According to CCSD(T) with measured sublimation enthalpies, the reaction 2 MoOCl3(g) + Si2H6(g) → Mo(s) + MoO2Cl2(g) + 2 SiCl2(g) + 3 H2(g) has a reaction enthalpy at 298 K of -0.94 eV.
At the CCSD(T) with measured sublimation enthalpies level, the reaction Rh(Me-amd)(CO)2(g) → Rh(s) + 1/2 CH3NC(CH3)NCH2(g) + HCN(g) + 2 CO(g) + CH4(g) (Me-amd: N,N'-dimethylacetamidinate) shows a reaction enthalpy at 298 K of 1.36 eV.
At the CCSD(T) with measured sublimation enthalpies and rev-vdW-DF2's formation energy of the solid level, the reaction 3/2 [RhCl(CO)2]2(g) + 11/2 SiH3N(CH3)2(g) → Rh3Si4(s) + 11/2 CH3NCH2(g) + 3/2 SiCl2(g) + 6 CO(g) + 11 H2(g) shows a reaction enthalpy at 298 K of 4.08 eV.
According to ωB97M-V with measured sublimation enthalpies, the reaction Ru(acac)2(CO)2(g) + 2 SiH(CH3)3(g) → Ru(s) + 2 SiH3OC(CH3)(CHC(CH3)(O))(g) + 7/2 C2H4(g) + CO2(g) (acac: acetylacetonate) (remark: this method missed its lab check) has a reaction enthalpy at 298 K of 4.14 eV.
According to CCSD(T) with measured sublimation enthalpies, the reaction Ir(CH2CHCH2)3(g) + 21 N2O(g) → Ir(s) + 9 CO2(g) + 9/2 H2(g) + 21 N2(g) + 3 H2O(g) has a reaction enthalpy at 298 K of -65.22 eV.
At the CCSD(T) with measured sublimation enthalpies and rev-vdW-DF2's formation energy of the solid level, the reaction Ni(dmap)2(g) + 2 SiH3Cl(g) → NiSi2(s) + CH3N(CH3)CH2C(CH3)O(g) + CH3CHCH2(g) + CH3NCH2(g) + 2 H2(g) + 2 HCl(g) + H2O(g) (dmap: 1-dimethylamino-2-propoxide) shows a reaction enthalpy at 298 K of 1.69 eV.
At the ωB97M-V with measured sublimation enthalpies and rev-vdW-DF2's formation energy of the solid level, the reaction 3 IrCl(CO)3(g) + 13 SiH2I2(g) → Ir3Si5(s) + 13/2 SiI4(g) + 3/2 SiCl2(g) + 9 CO(g) + 13 H2(g) (remark: this method missed its lab check) shows a reaction enthalpy at 298 K of -2.25 eV.
At the ωB97M-V with measured sublimation enthalpies and rev-vdW-DF2's formation energy of the solid level, the reaction 3 Mo(C6H6)2(g) + 1/2 Si2H6(g) → Mo3Si(s) + 6 C6H6(g) + 3/2 H2(g) (remark: this method missed its lab check) shows a reaction enthalpy at 298 K of -7.98 eV.